At the r²SCAN level, rhombohedral Sb2(SO4)3 [R-3c] shows a mean Bader charge on antimony atoms of 2.17 e, a mean Bader charge on sulfur atoms of 4.08 e and a mean Bader charge on oxygen atoms of -1.38 e.